Calculated properties

r²SCAN+D3(BJ)-ATM gives monoclinic Ca₆SeS₅ [C2/m] (remark: doubtful) a mean electron effective mass of 0.41 electron masses.

LC-ωPBE predicts that orthorhombic HgAg₂SiSe₄ [Pmn2₁] (at the lattice parameters of Ag₂HgSiS₄) has a calculated band gap of 6.03 eV.

DFT-r2SCAN gives cubic AlNiFeTi [F-43m] (+3% (001) biaxial strain) a density of 6.103 g/cm³, a mean distance to the nearest neighbour of 2.559 Å, a shortest distance from Al to its first shell of neighbours of 2.559 Å, a longest distance from Al to its first shell of neighbours of 2.559 Å and a strain normal to the (001) plane of -2.360 %.

DFT-HSE06 predicts that HfTiGe2C4 [P3m1] (on the lattice of HfTiSi2C4) has a calculated smallest direct gap of 1.984 eV.